DFT results

Within GGA-PBEsol, Ti₂Mn₃Si (#194) (remark: without LO-TO splitting) is found to have a top optical phonon of 474 cm⁻¹.
Within GGA-PBEsol, CaScBi₂ (#166) (remark: without LO-TO splitting) is found to have a top optical phonon of 192 cm⁻¹.
Fe₆Co₂N (#139) was studied in GGA-PBEsol (remark: without LO-TO splitting), where its top optical phonon equals 727 cm⁻¹.
Within PET-OMat-S (machine-learned potential), V5Mn6Ge (Cmmm) (remark: without LO-TO splitting) is found to have a top optical phonon of 348 cm⁻¹.
NiAg₂Al₄ (#107) was studied in EAM (force field) (remark: without LO-TO splitting), where its top optical phonon equals 275 cm⁻¹.
Within GGA-PBEsol, BaSn₂O₃ (#15) (remark: without LO-TO splitting) is found to have a top optical phonon of 597 cm⁻¹.
Within PET-OMat-S (machine-learned potential), ZrTiNbN₃ (#107) (remark: without LO-TO splitting) is found to have a top optical phonon of 607 cm⁻¹.
Within GGA-PBEsol, Hf3Ti2TaN6 (C2/m) (remark: without LO-TO splitting) is found to have a top optical phonon of 587 cm⁻¹.
Within MACE-MPA-0+D3(BJ) (machine-learned potential), TiGeN₂O (#9) (remark: without LO-TO splitting) is found to have a top optical phonon of 700 cm⁻¹.
Within GGA-PBEsol, In₄GaAs₃Sb₂ (#8) (remark: without LO-TO splitting) is found to have a top optical phonon of 236 cm⁻¹.
Within PET-OMat-S (machine-learned potential), ZrNb₃CN₃ (#156) (remark: without LO-TO splitting) is found to have a top optical phonon of 674 cm⁻¹.
AcSbOSe₂ (#129) was studied in rVV10 (remark: without LO-TO splitting), where its top optical phonon equals 433 cm⁻¹.
Within GGA-PBEsol, La₃AgO₆ (#10) (remark: without LO-TO splitting) is found to have a top optical phonon of 603 cm⁻¹.
Within GGA-PBEsol, Sc₄FeAl₃ (#123) (remark: without LO-TO splitting) is found to have a top optical phonon of 329 cm⁻¹.
Within GGA-PBEsol, LaCuGa (#189) (remark: without LO-TO splitting) is found to have a top optical phonon of 176 cm⁻¹.
In3AlAs2Sb2 (P3m1) was studied in PET-MAD-S 1.6 (machine-learned potential) (remark: without LO-TO splitting), where its top optical phonon equals 356 cm⁻¹.